When orthorhombic ordered Mg0.75Zn0.25O (space group Pmmm) (under biaxial strain of -1.2% in the (001) plane) is calculated with r2SCAN, the computed lowest direct band-gap energy E_dir is 4.419 eV. We ran GAM on antiperovskite Ca3SnO (space group Pm-3m) (remark: without LO-TO splitting) and found that its ω_max(Γ) is 269 1/cm.